DFT results

## monoclinic GaB₄As₅ (Cm, no. 8), zinc-for-gallium substitution (Zn(Ga)), site fraction 1/5
LDA results
remark: doubtful: the moment doesn't fit the electron count, so bands are partly filled on this k-mesh
net spin moment of the cell: 0.596 μB
largest spin moment on one atom: 0.132 μB

## FrRb2Ag3Sb2 (R-3m), neutral Fr vacancy, 32-atom cell
r2SCAN results
remark: doubtful
net spin moment of the cell: 0.971 μB

## tetragonal Al₂MgSe₄ (P4̄2m, no. 111), neutral antisite aluminum on the magnesium sublattice (Al(Mg)), 28-atom supercell
r2SCAN results
remark: doubtful
net spin moment of the cell: 0.352 μB
largest spin moment on one atom: 0.023 μB

## rhombohedral SnCdSc₂O₆ (R3, no. 146), titanium-for-scandium substitution (Ti(Sc)) (site 2 of 2), site fraction 1/8
PBEsol+U results
net spin moment of the cell: 0.926 μB
largest spin moment on one atom: 0.800 μB

## monoclinic ZnGd₂O₄ (C2/m, no. 12), silver-for-zinc substitution (Ag(Zn)), site fraction 1/4
SOGGA11 results
net spin moment of the cell: 57 μB
largest spin moment on one atom: 6.789 μB

## tetragonal ordered Sc₀.₆₂₅Al₀.₃₇₅N (P4̄, no. 81), neutral scandium-site vacancy (V(Sc)) (site 2 of 4), 32-atom supercell
r2SCAN results
net spin moment of the cell: 1 μB
largest spin moment on one atom: 0.184 μB

## rhombohedral ordered Ga₀.₇₅Al₀.₂₅N (R3m, no. 160), neutral gallium-site vacancy (V(Ga)) (site 2 of 3), 32-atom supercell
TASK results
net spin moment of the cell: 3 μB
largest spin moment on one atom: 0.624 μB

## β-magnesium orthosilicate, nickel-for-magnesium substitution (Ni(Mg)) (site 2 of 3), site fraction 1/16
r²SCAN+rVV10 results
net spin moment of the cell: 2 μB
largest spin moment on one atom: 1.674 μB

## perovskite lanthanum indate, rhenium-for-indium substitution (Re(In)), Re doping level: 12.5%
WC results
net spin moment of the cell: 2.008 μB
largest spin moment on one atom: 1.443 μB

## tetragonal manganese sulfide (MnS) (I4̄m2, no. 119), iron-for-manganese substitution (Fe(Mn)), site fraction 1/16
v2-sregTM results
net spin moment of the cell: 1.007 μB
largest spin moment on one atom: 4.158 μB

## tetragonal NiK₂Br₅ (P4/mmm, no. 123), chlorine-for-bromine substitution (Cl(Br)) (5-fold site), site fraction 1/20
HISS results
remark: doubtful: the cells may differ in a second way, such as a distortion that only some of them made, so their differences needn't come from the stated change
net spin moment of the cell: 4 μB
largest spin moment on one atom: 1.582 μB

## cubic CoMg (Fd3̄m, no. 227), neutral magnesium-site vacancy (V(Mg)), 24-atom supercell
HSE06 results
remark: doubtful
net spin moment of the cell: 22.63 μB

## monoclinic TiIn₂F₆ (C2/m, no. 12), oxygen-for-fluorine substitution (O(F)) (site 1 of 2), site fraction 1/18
PBEsol results
net spin moment of the cell: 1 μB
largest spin moment on one atom: 0.123 μB

## BaB2SnO6 (R-3), Nb substituting for Sn, 1 in 4
PBEsol results
net spin moment of the cell: 0.998 μB
largest spin moment on one atom: 0.672 μB

## CsMnBr3 (P63/mmc), neutral Mn vacancy, 30-atom cell
WC results
remark: not the ground state
net spin moment of the cell: 23 μB
largest spin moment on one atom: 4.465 μB

## tetragonal AlBiO₃ (P4mm, no. 99), mercury-for-aluminum substitution (Hg(Al)), site fraction 1/8
LDA results
remark: doubtful
net spin moment of the cell: 0.455 μB
largest spin moment on one atom: 0.048 μB

## Sr4Zr4O11 (P1), Ta substituting for Zr (site 4 of 4), 1 in 8
HSE06 results
remark: doubtful
net spin moment of the cell: 0.000 μB
largest spin moment on one atom: 0.000 μB

## monoclinic Ga₂Ag₂STe₃ (C2, no. 5), arsenic-for-tellurium substitution (As(Te)) (site 1 of 2), site fraction 1/12
PBEsol results
remark: doubtful: the moment doesn't fit the electron count, so bands are partly filled on this k-mesh
net spin moment of the cell: 0.819 μB
largest spin moment on one atom: 0.161 μB

## trigonal silver aluminum sulfide (AgAlS₂) (P3m1, no. 156), carbon-for-sulfur substitution (C(S)) (4-fold site), site fraction 1/18
AM05 results
net spin moment of the cell: 1.998 μB
largest spin moment on one atom: 0.413 μB

## In5AlP5Sb (P3m1), neutral In-on-P antisite (site 2 of 5), 48-atom cell
LDA results
net spin moment of the cell: 0.000 μB
largest spin moment on one atom: 0.000 μB

## alpha-quartz SiO2 (P3221), Mg substituting for Si, 1 in 9
PBEsol+SOC results
net spin moment of the cell: 2 μB
largest spin moment on one atom: 0.383 μB
largest orbital moment on one atom, in size: 0.002 μB

## tetragonal uranium oxysulfide (UOS) (P4/nmm, no. 129), bromine-for-sulfur substitution (Br(S)), site fraction 1/8
SCAN+rVV10 results
net spin moment of the cell: 16.95 μB
largest spin moment on one atom: 2.175 μB

## orthorhombic InHg₂RbTe₄ (I222, no. 23), neutral antisite mercury on the indium sublattice (Hg(In)), 32-atom supercell
r2SCAN results
remark: doubtful
net spin moment of the cell: 1 μB

## monoclinic sodium tetrafluoroaluminate (NaAlF₄) (P2₁/m, no. 11), zinc-for-aluminum substitution (Zn(Al)), site fraction 1/4
PBEsol+D3(BJ) results
net spin moment of the cell: 1 μB
largest spin moment on one atom: 0.208 μB

## rhombohedral ScCsS₂ (R3m, no. 160), neutral sulfur-site vacancy (V(S)) (site 2 of 2), 28-atom supercell
PBEsol results
remark: doubtful: the moment doesn't fit the electron count, so bands are partly filled on this k-mesh
net spin moment of the cell: 1.108 μB
largest spin moment on one atom: 0.078 μB

## monoclinic MoWSSe₃ (P2/m, no. 10), bismuth-for-selenium substitution (Bi(Se)) (site 3 of 3), site fraction 1/12
r²SCAN+D3(BJ) results
remark: doubtful: the moment doesn't fit the electron count, so bands are partly filled on this k-mesh
net spin moment of the cell: 0.875 μB
largest spin moment on one atom: 0.130 μB

## trigonal SnYCsCl₆ (P312, no. 149), selenium-for-chlorine substitution (Se(Cl)), Se doping level: 5.56%
PBEsol results
net spin moment of the cell: 1 μB
largest spin moment on one atom: 0.233 μB

## In4GaAl3N8 (Cm), neutral Al vacancy (site 2 of 3), 32-atom cell
PBEsol+SOC results
remark: doubtful: the cell, or its vacuum, may be too small for this result
net spin moment of the cell: 0.999 μB
largest spin moment on one atom: 0.470 μB

## monoclinic AuRbCsP (P2₁/m, no. 11), neutral interstitial hydrogen (Hᵢ), 32-atom supercell
HSE06 results
remark: doubtful
net spin moment of the cell: 0.500 μB
largest spin moment on one atom: 0.023 μB

## BPSe4 (I-4), neutral H interstitial, 30-atom cell
HLE17 results
net spin moment of the cell: 1 μB
largest spin moment on one atom: 0.235 μB

## ilmenite-type MgGeO3 (R-3), Ru substituting for Ge, 1 in 8
r²SCAN-L results
net spin moment of the cell: 2 μB
largest spin moment on one atom: 1.507 μB

## In5GaTeSe5 (P3m1), Ge substituting for Ga, 1 in 4
HSE06+D3(BJ) results
remark: doubtful
net spin moment of the cell: 0.500 μB
largest spin moment on one atom: 0.092 μB